First-principles data

RbTiF₄ (Cmcm); r²SCAN+U; Rb 4p orbital occupancy per atom: 6.0; centre of gravity of the occupied Rb 4p states with respect to the top of the valence band: -10.67 eV; Ti 3d orbital occupancy per atom: 1.9; centre of gravity of the occupied Ti 3d states with respect to the top of the valence band: -3.54 eV; F 2p orbital occupancy per atom: 5.7; centre of gravity of the occupied F 2p states with respect to the top of the valence band: -5.55 eV